## V_Ga–3H near the a-Al2O3/a-InGaZnO4 interface, 2.2 Å into the amorphous InGaZnO4 from interface 1
DFT-HSE06 results
remark: one site in one model; shallow levels aren't counted; the passivant doesn't stay bonded at the defect; the defect moves or rebonds away from this site; includes a wider rearrangement of the stack; a more oxidized form may be more stable; its depth differs with its charge
stable charge with the Fermi level at the VBM of amorphous InGaZnO4: 4 e
stable charge with the Fermi level at the CBM of amorphous InGaZnO4: 0.00 e

## missing O atom with S added, near the boundary of amorphous SiO2 on amorphous InGaZnO4, 3.3 Å into the amorphous InGaZnO4 from interface 1
HISS results
remark: one site in one model; shallow levels aren't counted; the passivant doesn't stay bonded at the defect; includes a wider rearrangement of the stack; a more oxidized form may be more stable
stable charge with the Fermi level at the VBM of amorphous InGaZnO4: 6 e
stable charge with the Fermi level at the CBM of amorphous InGaZnO4: 0.00 e

## interstitial-type O defect near the boundary of non-crystalline HfO2 on non-crystalline InGaZnO4, 0.8 Å into the amorphous InGaZnO4 from interface 2, bonded to 1 Hf + 1 In + 1 O at charge +1, bonded to 1 Ga + 2 Hf at charge -2
DFT-r2SCAN results
remark: one site in one model; shallow levels aren't counted
stable charge with the Fermi level at the VBM of amorphous InGaZnO4: 1 e
stable charge with the Fermi level at the CBM of amorphous InGaZnO4: 0.00 e